{"formula": "Ag₂Sr₃", "sg": "P4/mbm, no. 127", "xc": "DFT (r2SCAN)", "mean Bader effective charge Q_B of Sr [e]": 1.03, "mean Bader effective charge Q_B of Ag [e]": -1.54}
{"formula": "Li3Y2NpS6", "sg": "C2/m", "xc": "DFT (r2SCAN)", "Np-projected spin moment magnitude from a calculation with spin-orbit coupling [μ_B]": 3.47}
{"formula": "IrFe₃", "sg": "Immm, no. 71", "xc": "DFT (r2SCAN)", "Fe 3d orbital occupancy per atom": 6.7, "occupied Fe 3d band center relative to the Fermi level [eV]": -2.85, "Ir 5d orbital occupancy per atom": 8.1, "occupied Ir 5d band center relative to the Fermi level [eV]": -3.43}
{"formula": "CdY₂Ge₂", "sg": "P4/mbm, no. 127", "xc": "DFT (r2SCAN)", "interband contribution to ε_2 at 0.5 eV": 23, "interband contribution to ε_2 at 0.75 eV": 20, "interband contribution to ε_2 at 1 eV": 19, "interband contribution to ε_2 at 1.25 eV": 20, "interband contribution to ε_2 at 1.5 eV": 19, "interband contribution to ε_2 at 2 eV": 20}